the gas-phase dissociative ionization e⁻ + ZnMe(nBu) → Zn(nBu)⁺ + CH3 + 2 e⁻
functional: ωB97M-V//ωB97X-D3(BJ)
remark: not checked against measurements
thermochemical threshold Eth(0 K): 9.89 eV